compound & system & method & result \\
\hline
free pair of neutral nitrogen and molybdenum atoms & energetically lowest electronic state obtained & scalar-relativistic r²SCAN & highest occupied molecular orbital energy at a separation of 1 Å -3.48 eV; highest occupied molecular orbital energy at a separation of 1.1 Å -3.77 eV; highest occupied molecular orbital energy at a separation of 1.2 Å -4.07 eV; highest occupied molecular orbital energy at a separation of 1.3 Å -4.37 eV; highest occupied molecular orbital energy at a separation of 1.4 Å -4.64 eV; highest occupied molecular orbital energy at a separation of 1.5 Å -4.88 eV \\
free pair of neutral beryllium and selenium atoms & energetically lowest electronic state obtained & scalar-relativistic r²SCAN & highest occupied molecular orbital energy at a separation of 1.4 Å -6.84 eV; highest occupied molecular orbital energy at a separation of 1.5 Å -6.53 eV; highest occupied molecular orbital energy at a separation of 1.6 Å -6.29 eV \\
free pair of neutral vanadium and tantalum atoms & energetically lowest electronic state obtained & scalar-relativistic r²SCAN & highest occupied molecular orbital energy at a separation of 1.3 Å -2.93 eV; highest occupied molecular orbital energy at a separation of 1.4 Å -2.56 eV; highest occupied molecular orbital energy at a separation of 1.5 Å -3.58 eV; highest occupied molecular orbital energy at a separation of 1.6 Å -3.39 eV; highest occupied molecular orbital energy at a separation of 1.8 Å -3.90 eV; highest occupied molecular orbital energy at a separation of 2 Å -3.66 eV \\
free pair of neutral neon and mercury atoms & energetically lowest electronic state obtained & scalar-relativistic r²SCAN & highest occupied molecular orbital energy at a separation of 0.25 Å -2.07 eV; highest occupied molecular orbital energy at a separation of 0.3 Å -2.64 eV; highest occupied molecular orbital energy at a separation of 0.35 Å -3.19 eV; highest occupied molecular orbital energy at a separation of 0.4 Å -3.95 eV; highest occupied molecular orbital energy at a separation of 0.45 Å -4.26 eV; highest occupied molecular orbital energy at a separation of 0.5 Å -5.09 eV \\